Simulation summary

At the HSE level, Pb2Hf5ZrO14 in Pm (remark: doubtful: it includes the strain energy of another functional's geometry) shows an enthalpy of mixing ΔH_mix from the P21/m end members PbZr3O7 and PbHf3O7 of -0.429 meV per atom.
According to HSE, PbHf2ZrO7 in P21/m (remark: doubtful: it includes the strain energy of another functional's geometry) has an enthalpy of mixing ΔH_mix from the P21/m end members PbZr3O7 and PbHf3O7 of -0.674 meV per atom.